Simulation summary

formula, space group, case, method, remark, result
Ti₄Mn₂FePd, "I4̄m2, tetragonal", -, r2SCAN meta-GGA, doubtful: it includes the strain energy of another functional's geometry, E_form -0.3 eV atom⁻¹
BaIrPtGa2, P4/nmm, "(100) surface, 4.4 Å film", HSE06 hybrid DFT, -, theoretical energy gap 0.0 eV
Ag4Al3, R3m, "neutral Ag-on-Al antisite (site 2 of 3), 28-atom cell, Al-rich", HSE06 hybrid DFT, doubtful: it includes the strain energy of another functional's geometry, E_f 0.4 eV
2H-VS₂, -, "scandium dopant on a vanadium site, 1 in 8", r²SCAN+D3(BJ), -, average DOS within approximately ±0.4 eV of the Fermi level 0.312 states/eV per atom; spin polarization near E_F 30.23 %; net spin magnetization integrated over the cell 6.032 Bohr magnetons; highest spin magnetic moment among all atomic sites 1.046 Bohr magnetons
Y2Rh3Sn5, P21, "Cd substituting for Sn (site 5 of 5), 1 in 20", r²SCAN+D3(BJ), -, average DOS within approximately ±0.4 eV of the Fermi level 0.431 states/eV per atom
HfNbNiSi₂, "C2/m, monoclinic", "neutral hafnium self-interstitial, 30-atom cell, from the pure elements", OFR2, doubtful: it includes the strain energy of another functional's geometry, E_f 4.5 eV
Ga7P6As, R3, "neutral Ga vacancy (site 1 of 3), 28-atom cell, from the pure elements", DFT (PBEsol), doubtful, E_f 4.3 eV
Hf₂Mn₃Ge, "P6₃/mmc, hexagonal", "(101̄0) slab, 12.8 Å film", DFT (PBEsol), -, net magnetization 0.4 Bohr magnetons per atom
ordered BaSe₁.₅S₀.₅, "P1, triclinic", -, DFT (PBEsol), -, ρ 4.844 g/cc; mean nearest-neighbour distance 2.636 angstrom; cell length a 4.827 angstrom; b 5.298 angstrom; lattice parameter c 8.495 angstrom; mean nearest-neighbor distance d_NN(S) 2.281 angstrom
BaZn2Sb2, Pnma, "(010) surface, 4.5 Å film", HSE06 hybrid DFT, -, electron affinity (EA) 2.8 eV
YGa₂Sb, "P4/mmm, tetragonal", "germanium dopant on an antimony site, 1 in 8", DFT (PBEsol), -, substitution energy E_sub 0.1 eV
FePtNi₂, "I4/mmm, tetragonal", -, r2SCAN meta-GGA, -, average DOS within approximately ±0.4 eV of the Fermi level 0.723 states/eV per atom; spin polarization near E_F -63.72 %; highest spin magnetic moment among all atomic sites 3.278 Bohr magnetons
HfSbS₄, "C2/m, monoclinic", "2D sheet, 2 layers", mTASK, doubtful, work function 5.7 eV
Na₂LiCoH₆, "P3̄m1, trigonal", -, MACE-MPA-0 (machine-learned potential), -, mean atomic volume 11 Å³/atom
SnHgS₂, "P1̄, triclinic", "(001) slab, 9.2 Å film", HSEsol, -, theoretical E_g (direct) 1.300 eV
Ga₃Al₃B₂P₈, "R3m, rhombohedral", "nitrogen dopant on a phosphorus site (site 1 of 8), 1 in 24", PET-OMat-S+D3(BJ) (machine-learned potential), -, substitution energy E_sub 0.3 eV
FeCo₄, "I4/m, tetragonal", "(110) slab, 4.4 Å film", HSE06 hybrid DFT, "doubtful: the run may have ended in a false, metastable or unconverged electronic or spin state", net magnetization 2.2 Bohr magnetons per atom
AlVO₄, "Pnc2, orthorhombic", "neutral aluminum antisite on the vanadium site, 24-atom cell", HSE06 hybrid DFT, -, theoretical maximum gap around the Fermi energy 1.508 eV; theoretical HOMO-LUMO energy gap ΔE_HL 1.508 eV; net spin magnetization integrated over the cell 2 Bohr magnetons; highest spin magnetic moment among all atomic sites 0.640 Bohr magnetons
IrCo₆Ni₅, "Cmmm, orthorhombic", -, N12, -, average DOS within approximately ±0.4 eV of the Fermi level 1.306 states/eV per atom; spin polarization near E_F -53.24 %; highest spin magnetic moment among all atomic sites 1.622 Bohr magnetons
Au₃Al₂, "R3̄m, rhombohedral", -, DFT (PBEsol), -, average DOS within approximately ±0.2 eV of the Fermi level 0.324 states/eV per atom
HgMoIr₂, "P4/mmm, tetragonal", -, HSE06 hybrid DFT, -, average DOS within approximately ±0.4 eV of the Fermi level 0.451 states/eV per atom; G_H 108.2 GPa; Young's modulus E in the Hill approximation 282.0 GPa; elastic tensor component C11 468.5 GPa; elastic tensor component C12 130.6 GPa; elastic tensor component C13 154.5 GPa
Pd₄P, "I4₁/a, tetragonal", "(001) slab, 8.3 Å film", r²SCAN+SOC, -, work function 4.5 eV
LaPtInGa₂, "P4/nmm, tetragonal", "(100) slab, 4.4 Å film", r2SCAN meta-GGA, -, surface energy per unit area 1.1 J/m^2
K4AgAu3C8, Fmmm, -, HSE06 hybrid DFT, -, theoretical energy gap 3.2 eV
Hf3ZrC2N2, R3m, "B substituting for C (next to 3 Hf and 3 Zr), 1 in 8", DFT (PBEsol), -, substitution energy E_sub 1.0 eV
Cs₄SnPb₃Br₁₂, "I4/m, tetragonal", -, DFT (PBEsol), -, E_form -1.4 eV atom⁻¹
CdAs₂, "P4₁2₁2, tetragonal", "(001) slab, 20.6 Å film", WC, -, ionization energy 4.5 eV
Mn₂Ta₂O₇, "C2/m, monoclinic", "(010) slab, 8.9 Å film", r²SCAN+rVV10, not the ground state, net magnetization 0.9 Bohr magnetons per atom
CaIrO₄, "C2/c, monoclinic", -, HSE06 hybrid DFT, -, net magnetization 0.2 Bohr magnetons per atom
Y₄RuCu₂Zn, "R3̄m, rhombohedral", -, MACE-MPA-0 (machine-learned potential), without LO-TO splitting, highest Γ-point phonon frequency 148 cm⁻¹
SnGe₄S₂Se₃, "R3m, rhombohedral", "(112̄0) slab, 5.9 Å film", DFT-LDA, "doubtful: the cells may differ in a second way, such as a distortion that only some of them made, so their differences needn't come from the stated change", electron affinity (EA) 4.4 eV
Ta₃Pd, "Pm3̄n, cubic", -, vdW-DF-cx, -, E_form -0.2 eV atom⁻¹